Simulation summary

BaMg3O4 in P4/nmm by DFT-r2SCAN → density ρ 4.47 g cm⁻³, E_coh per atom 5.11 eV/atom
1T-moly disulfide in #164 by r²SCAN+rVV10 → density ρ 4.96 g cm⁻³, ΔE vs. competing phases 293 meV atom⁻¹, E_coh per atom 4.75 eV/atom, total density of states (TDOS) at EF 0.36 per eV per atom [measured: MoS2 (P63/mmc): density = 5.024 g/cm³, cohesive energy = 5.13 eV per atom (heats of formation)]
orthorhombic Fe2O3 (diiron trioxide) in #74 by r²SCAN+U → density ρ 4.82 g cm⁻³, ΔE vs. competing phases 38 meV atom⁻¹ [measured: Fe2O3 (maghemite): density = 5 g/cm³ (approximate, natural mineral)]
L10 MnPd by DFT-r2SCAN → density ρ 9.12 g cm⁻³, ΔE vs. competing phases -79 meV atom⁻¹, E_coh per atom 4.21 eV/atom, total density of states (TDOS) at EF 0.11 per eV per atom
triclinic La2PdS5 in #2 by r²SCAN+rVV10 → density ρ 4.85 g cm⁻³, ΔE vs. competing phases 170 meV atom⁻¹, E_coh per atom 5.12 eV/atom
CsCl-type barium monotelluride by r²SCAN+rVV10 → density ρ 5.87 g cm⁻³, ΔE vs. competing phases 142 meV atom⁻¹, E_coh per atom 4.32 eV/atom [measured: BaTe (Fm-3m): density = 5.13 g/cm³ (298 K), cohesive energy = 707 kJ/mol, or 3.66 eV per atom (heats of formation)]
trigonal Au2HfS3 in #164 by r²SCAN+rVV10 → density ρ 8.01 g cm⁻³, ΔE vs. competing phases 42 meV atom⁻¹, E_coh per atom 4.81 eV/atom
hexagonal BiSc2AlTe5 in #194 by r²SCAN+rVV10 → density ρ 5.78 g cm⁻³, ΔE vs. competing phases 313 meV atom⁻¹, E_coh per atom 3.70 eV/atom, total density of states (TDOS) at EF 0.43 per eV per atom
triclinic HgGeMoBr6 in #2 by r²SCAN+rVV10 → density ρ 4.75 g cm⁻³, ΔE vs. competing phases 34 meV atom⁻¹, E_coh per atom 2.80 eV/atom
Fe2SnGe in P6/mmm by DFT-r2SCAN → density ρ 7.68 g cm⁻³, ΔE vs. competing phases 99 meV atom⁻¹, E_coh per atom 4.07 eV/atom, total density of states (TDOS) at EF 0.45 per eV per atom
orthorhombic Ta2N3 in #71 by DFT-r2SCAN → density ρ 11.19 g cm⁻³, E_coh per atom 7.31 eV/atom, total density of states (TDOS) at EF 0.267 per eV per atom
orthorhombic NaV(SO4)F2 in #56 by r²SCAN+U → density ρ 2.87 g cm⁻³, ΔE vs. competing phases 16 meV atom⁻¹
Ge3Se7 in Cc by r²SCAN+rVV10 → density ρ 4.50 g cm⁻³, ΔE vs. competing phases 12 meV atom⁻¹, E_coh per atom 3.37 eV/atom [measured: Ge0.30Se0.70 (alloy, amorphous): density = 4.34 g/cm³]
Si2O3I2 in Ccc2 by r²SCAN+rVV10 → density ρ 3.16 g cm⁻³, ΔE vs. competing phases 64 meV atom⁻¹, E_coh per atom 5.03 eV/atom
triclinic Cu2VS2 in #1 by r²SCAN+rVV10 → density ρ 5.27 g cm⁻³, ΔE vs. competing phases 114 meV atom⁻¹, E_coh per atom 4.50 eV/atom, total density of states (TDOS) at EF 0.30 per eV per atom
monoclinic LiAg6Ni4O12 in #10 by DFT-r2SCAN → density ρ 6.96 g cm⁻³, ΔE vs. competing phases 40 meV atom⁻¹, E_coh per atom 3.81 eV/atom, total density of states (TDOS) at EF 0.45 per eV per atom